First-principles data

Compound & Space group & Case & Theory & Remark & Result \\
\hline
wurtzite AlN & P6$_3$mc, no. 186 & complex of substitutional Ge on the Al site and a N interstitial, charge +1, spin 1/2, about Cs symmetry, nucleus: N with 4 Al at 1.85 to 1.91 Å, 3.64 Å from the atom with the most spin, mean of 2 alike & r²SCAN on HSE06 geometries & in a test radical the isotropic part was over 25% off the all-electron value & isotropic ¹⁴N hyperfine coupling a 4.51 MHz; axial ¹⁴N hyperfine coupling b (A∥ = a + 2b) 1.71 MHz \\
wurtzite GaN & - & substitutional Re on the Ga site, charge +3, spin 1/2, about Cs symmetry, nucleus: N with 1 Re at 1.87 Å and 3 Ga at 2.05 to 2.11 Å, 1.87 Å from the atom with the most spin, mean of 2 alike & PBEsol on HSE06 geometries & - & isotropic ¹⁴N hyperfine coupling a -1.15 MHz; axial ¹⁴N hyperfine coupling b (A∥ = a + 2b) 2.76 MHz; quadrupole coupling eQVzz/h of ¹⁴N -0.53 MHz; net spin on the atom (in its Voronoi cell) 0.055 electrons \\
h-BN & - & complex of substitutional Mg on the B site and a N-on-B antisite defect, at the measured lattice, charge 0, spin 1/2, about C1 symmetry, nucleus: N with 1 N at 1.31 Å, 1 B at 1.44 Å and 1 Mg at 1.94 Å, 1.31 Å from the atom with the most spin & r²SCAN on HSE06 geometries & in a test radical the isotropic part was over 25% off the all-electron value & isotropic ¹⁴N hyperfine coupling a 10.9 MHz; axial ¹⁴N hyperfine coupling b (A∥ = a + 2b) 10.7 MHz \\